Formula	Space group	System	Functional	Remark	Result
SnGeSTe	Pm	-1.5% uniaxial deformation along [010]	vdW-DF-C09	-	directionally averaged hole effective mass (harmonic mean) 0.292 m_e
K₂MoOCl₅ (potassium pentachlorooxomolybdate(V))	I4mm	-1% uniaxial deformation along [100]	r2SCAN meta-GGA	-	directionally averaged hole effective mass (harmonic mean) 2.111 m_e; maximum local spin moment 0.879 Bohr magnetons; E_strain 0.237 meV per atom; uniaxial stress (tension positive) -0.224 GPa
corundum-type diindium trioxide	R3̄c	-1.5% uniaxial deformation along [11̄00]	r2SCAN meta-GGA	doubtful	directionally averaged hole effective mass (harmonic mean) 1.511 m_e
PbMoO4	I41/a	at 16 GPa	SCAN	-	directionally averaged hole effective mass (harmonic mean) 0.962 m_e
Li₂RaGeSe₄	I4̄2m	uniaxial ε_[100] = -2.4%, ε⊥ = 0	r2SCAN meta-GGA	-	directionally averaged hole effective mass (harmonic mean) 0.868 m_e; E_strain 3.136 meV per atom; uniaxial stress (tension positive) -1.586 GPa
yttrium nickel tantalum oxide YNi₂TaO₆	R3	-	TASK	doubtful	directionally averaged hole effective mass (harmonic mean) 7.532 m_e
ordered CdS₀.₂₅Se₀.₇₅	Pmm2	-	BLYP+D3(BJ)	-	directionally averaged hole effective mass (harmonic mean) 0.207 m_e; Hill-averaged shear modulus GH 11.10 GPa; Young's modulus E in the Hill approximation 31.29 GPa; Poisson's ratio (Hill) 0.409; vL (polycrystal) 3.638 km/s
PbCO₃ (lead(II) carbonate)	Pmmn	at 2 gigapascals	revTPSS	doubtful	directionally averaged hole effective mass (harmonic mean) 2.480 m_e
CH₃N₃O₂Se	P1̄	+1.6% biaxial strain in (010), no Poisson relaxation	rVV10	-	directionally averaged hole effective mass (harmonic mean) 3.936 m_e; E_strain 0.647 meV per atom; mean in-plane normal stress in the tension-positive convention 0.515 GPa
SnSi₅C₆	R3	-2% uniaxial deformation along [0001]	GFN1-xTB (tight binding)	-	directionally averaged hole effective mass (harmonic mean) 0.988 m_e; E_strain 6.025 meV per atom; uniaxial stress (tension positive) -8.360 GPa
C₆H₂I₄	P2₁/c	-	rVV10	-	directionally averaged hole effective mass (harmonic mean) 1.166 m_e; Hill-averaged shear modulus GH 5.15 GPa; Young's modulus E in the Hill approximation 13.78 GPa; Poisson's ratio (Hill) 0.338
Ga7AlS8	P3m1	-	PBEsol+D3(BJ)	-	directionally averaged hole effective mass (harmonic mean) 0.616 m_e
zinc titanium hydride ZnTiH₆	Fm3̄m	-	TASK	doubtful	directionally averaged hole effective mass (harmonic mean) 0.370 m_e
C₃IN	P2₁/m	at 3 gigapascals	HLE16	doubtful	directionally averaged hole effective mass (harmonic mean) 4.960 m_e
Sr₃Sc₃Ge₂NbO₁₄	P321	-	DFT (PBEsol)	-	directionally averaged hole effective mass (harmonic mean) 2.099 m_e
Sn3O4	P21/c	-	LAK	-	directionally averaged hole effective mass (harmonic mean) 2.211 m_e
Cd₂BeS₂Se	Imm2	-	GLLB-SC	-	directionally averaged hole effective mass (harmonic mean) 0.412 m_e
SrAu₂GeS₂Se₂	P2₁2₁2	P21212 ordering, 54% unlike pairs	WC	-	directionally averaged hole effective mass (harmonic mean) 0.629 m_e
ScCa2TaO6	Fm-3m	on the lattice of ScPb2TaO6	BEEF-vdW	doubtful	directionally averaged hole effective mass (harmonic mean) 1.409 m_e
Pb3Cd2Se5	R-3m	+1% uniaxial strain along [11-20]	DFT (PBEsol)	doubtful: the gap is so narrow that the bands may be inverted	directionally averaged hole effective mass (harmonic mean) 0.218 m_e
CsNbCl₆ (caesium hexachloroniobate(V))	F4̄3m	-	SCAN	doubtful	directionally averaged hole effective mass (harmonic mean) 2.137 m_e
HfSn3SSe7	P3m1	-	MVS	-	directionally averaged hole effective mass (harmonic mean) 0.347 m_e
Li₂Ta₂SeS₃	P3m1	-	WC	-	directionally averaged hole effective mass (harmonic mean) 0.623 m_e
C₉H₅N	P1̄	(001) in-plane biaxial strain of +0.75%	rVV10	-	directionally averaged hole effective mass (harmonic mean) 2.650 m_e; E_strain 0.073 meV per atom; mean in-plane normal stress in the tension-positive convention 0.144 GPa
C₃H₉ClSi	P2₁/m	-	r²SCAN+D3(BJ)	doubtful	directionally averaged hole effective mass (harmonic mean) 2.035 m_e
CdZrO₃ (cadmium zirconate)	Pnma	-	optB88-vdW	doubtful	directionally averaged hole effective mass (harmonic mean) 4.580 m_e
hafnium iridium rhodium arsenide Hf₄IrRh₃As₄	P4̄3m	-	rSCAN	-	directionally averaged hole effective mass (harmonic mean) 0.225 m_e
Ca4SbBr5	C2/m	-1.5% uniaxial strain along [010]	PBEsol+D3(BJ)	-	directionally averaged hole effective mass (harmonic mean) 0.521 m_e
monoclinic aluminum orthoniobate	C2/m	+0.75% uniaxial deformation along [010]	WC	doubtful	directionally averaged hole effective mass (harmonic mean) 3.040 m_e
AlGa3S4I4	Cm	-	r2SCAN meta-GGA	-	directionally averaged hole effective mass (harmonic mean) 0.784 m_e
rubidium silver tin selenide Rb₂Ag₂SnSe₄	C222	-	revTPSS	-	directionally averaged hole effective mass (harmonic mean) 0.571 m_e; median optical transition energy E_med 5.135 eV
MgZn3O4	Cm	-	LAK	-	directionally averaged hole effective mass (harmonic mean) 0.882 m_e